[r2SCAN meta-GGA] AlZn2Pt3Zr3 [#38]: zirconium 4d density of states at the Fermi energy per eV per zirconium atom = 0.86, platinum 5d density of states at the Fermi energy per eV per platinum atom = 0.18, zinc 3d density of states at the Fermi energy per eV per zinc atom = 0.009, aluminum 3p density of states at the Fermi energy per eV per aluminum atom = 0.49
[r²SCAN+U shifted to the HSE06 gap] KMn(SO4)2 [C2/m]: n(0) = 1.68, ε_inf = 2.84, real part of the complex refractive index at 589 nm = 1.73, static electronic birefringence = 0.160, Δn(589 nm) = 0.213, V_d = 15